Calculated properties

## La₃AuGa₃Ge₂ [P31m, trigonal], Hg_Au defect, 1 of 6 replaced
r²SCAN+rVV10 results
energy of substitution: 0.91 eV

## HgSbP [P3m1, trigonal], Ge_Sb defect, 1 of 9 replaced
DFT-PBEsol results
energy of substitution: -0.07 eV

## AgCu₆ [R-3, rhombohedral], In_Ag defect, 1 of 4 replaced
DFT-HSE06 results
energy of substitution: -0.44 eV

## Zr2Si [I4/mcm], Pd substituting for Si, 1 in 8
DFT-PBEsol results
energy of substitution: 1.53 eV

## TiCoNiCu [F-43m, cubic], Pt_Ni defect, 1 of 8 replaced
MACE-MPA-0 (machine-learned potential) results
energy of substitution: -0.64 eV

## Hf₃TaAl₂C₂ [P3m1, trigonal], Zr_Hf defect (site 2 of 3), 1 of 12 replaced
DFT (LDA) results
remark: doubtful: it includes the strain energy of another functional's geometry
energy of substitution: 0.12 eV

## LiSr₂Fe₂N₃ [C2/c, monoclinic], In_Fe defect, 1 of 8 replaced
r²SCAN+rVV10 results
remark: doubtful: it includes the strain energy of another functional's geometry
energy of substitution: 2.37 eV

## LaBiAl2O6 [R3], Pb substituting for Bi, 1 in 4
DFT-r2SCAN results
energy of substitution: 1.17 eV

## Ti₂Rh₆B [Fm-3m, cubic], Zr_Ti defect, 1 of 8 replaced
DFT-PBEsol results
energy of substitution: -0.55 eV

## CoPdNi₂ [P-6m2, hexagonal], Cu_Pd defect, 1 of 9 replaced
r²SCAN+rVV10 results
remark: doubtful: it includes the strain energy of another functional's geometry
energy of substitution: -0.30 eV

## SrGaP [Pnma], Te substituting for P, 1 in 8
DFT-PBEsol results
remark: doubtful
energy of substitution: 0.40 eV

## Pd₃In [Pm-3m, cubic], Re_Pd defect, 1 of 24 replaced
WC results
remark: doubtful: it includes the strain energy of another functional's geometry
energy of substitution: 2.08 eV

## YPd₃Al₂ [P6₃/mmc, hexagonal], Zn_Pd defect (4-fold site), 1 of 24 replaced
SevenNet-l3i5 (machine-learned potential) results
energy of substitution: 1.25 eV

## Ba₂Au₂SnAs [P-6m2, hexagonal], Zn_As defect, 1 of 4 replaced
DFT (LDA) results
remark: doubtful: it includes the strain energy of another functional's geometry
energy of substitution: 1.40 eV

## anticotunnite magnesium silicide, Sn_Si defect, 1 of 16 replaced
MS-PBEl results
remark: doubtful: it includes the strain energy of another functional's geometry
energy of substitution: -0.10 eV

## ScTi₂Co₃ [P4/mmm, tetragonal], Fe_Co defect (13-fold site), 1 of 12 replaced
MACE-MPA-0 (machine-learned potential) results
energy of substitution: 0.18 eV

## alpha-nickel molybdate [C2/m, monoclinic], Pd_Ni defect (site 2 of 2), 1 of 4 replaced
DFT-PBEsol results
energy of substitution: 2.03 eV

## D022 TaPd₃, Ni_Ta defect, 1 of 9 replaced
DFT-PBEsol results
energy of substitution: 2.06 eV

## BaAl [R-3m, rhombohedral], Tl_Al defect, 1 of 14 replaced
PET-OMAD-S (machine-learned potential) results
energy of substitution: -0.14 eV

## B₅N₃P₂ [Imm2, orthorhombic], C_N defect (site 2 of 2), 1 of 21 replaced
DFT-HSE06 results
remark: doubtful: the cell isn't fully relaxed
energy of substitution: 1.32 eV

## calcium ruthenium trioxide [P6₃22, hexagonal], In_Ca defect, 1 of 6 replaced
AM05 results
remark: doubtful: it includes the strain energy of another functional's geometry
energy of substitution: 4.15 eV

## scheelite calcium tungstate, Sn_Ca defect, 1 of 8 replaced
DFT-PBEsol results
energy of substitution: 5.03 eV

## TlPO4 [Cmcm], In substituting for Tl, 1 in 6
DFT-HSE06 results
remark: doubtful: it includes the strain energy of another functional's geometry
energy of substitution: -2.82 eV

## ScHfZr₂ [Pnma, orthorhombic], Ti_Zr defect (site 2 of 2), 1 of 16 replaced
r²SCAN+rVV10+SOC results
remark: doubtful: it includes the strain energy of another functional's geometry
energy of substitution: 0.24 eV

## Ba₂Sn₃S₈ [C2/m, monoclinic], As_S defect (site 2 of 3), 1 of 16 replaced
DFT-HSE06 results
remark: doubtful: it includes the strain energy of another functional's geometry
energy of substitution: 1.92 eV

## Y₂Ir₃Ga [P6₃/mmc, hexagonal], Zn_Ga defect, 1 of 6 replaced
OFR2 results
remark: doubtful: it includes the strain energy of another functional's geometry
energy of substitution: 0.75 eV

## Y₂ZnGeN₄ [Pm, monoclinic], C_N defect (next to 2 Ge), 1 of 16 replaced
vdW-DF2 results
remark: doubtful: it includes the strain energy of another functional's geometry
energy of substitution: 2.01 eV

## C11b Ti₂Pd, Rh_Pd defect, 1 of 9 replaced
DFT-PBEsol results
energy of substitution: -0.43 eV

## wolframite-type scandium tantalate, Se_Sc defect, 1 of 4 replaced
DFT (LDA) results
remark: doubtful: it includes the strain energy of another functional's geometry
energy of substitution: 10.17 eV

## Hf₂MoPd [P4/mmm, tetragonal], W_Mo defect, 1 of 8 replaced
DFT-r2SCAN results
energy of substitution: 0.42 eV

## Sr2Rh3Sn [R-3m], Bi substituting for Sn, 1 in 4
PET-OMat-S (machine-learned potential) results
energy of substitution: 0.55 eV

## Y₅C [R-3m, rhombohedral], N_C defect, 1 of 4 replaced
GAM results
remark: doubtful: it includes the strain energy of another functional's geometry
energy of substitution: -2.69 eV